Computed values

* second intermediate in the aqueous oxidation of the Si-Ge bond of SiH2(OH)-GeH3 (a cluster model of SiGe) by peracetic acid with HF, 3 further explicit waters, etchant at 1 mol/L, its parts already together, multistep oxidation; at this point: adduct: ωB97M-V/SMD//B3LYP-D4 Si-Ge Wiberg bond order (bond to the leaving group) 0.74, intrinsic atomic orbital partial charge on the central silicon atom 1.05 e, IAO atomic charge on the departing Ge atom 0.08 e, Wiberg bond order (WBO) of the new silicon–fluorine bond 0.47
* first intermediate in the aqueous oxidation of the Si-Ge bond of SiH(OH)2-GeH3 (a cluster model of SiGe) by H2O2 with F⁻, 3 further explicit waters, etchant at 1 mol/L, its parts already together, multistep oxidation; at this point: adduct: ωB97M-V/SMD//B3LYP-D4 Si-Ge Wiberg bond order (bond to the leaving group) 0.87, intrinsic atomic orbital partial charge on the central silicon atom 1.32 e, IAO atomic charge on the departing Ge atom 0.09 e, Wiberg bond order (WBO) of the new silicon–fluorine bond 0.42